Calculations on cubic tungsten (Im-3m, No. 229) ((112)[-1-11] shear superimposed on a constant hydrostatic tensile stress of 2 GPa, other stress components relaxed, stress and strain relative to the hydrostatic state) with r2SCAN yield a smallest tungsten–tungsten separation at maximum stress between atoms that were neighbours at zero strain of 2.67 Å and a length of the longest original W–W bond at the stress maximum of 3.47 Å.